First-principles data

According to RPBE, (110)-twinned MnP-type NiSi with Ni replaced by W at the twin boundary (1.47 solute atoms per nm²) (remark: not checked against measurements) has a segregation energy at the most favourable site relative to the corresponding bulk NiSi site, negative if bound of -0.40 eV.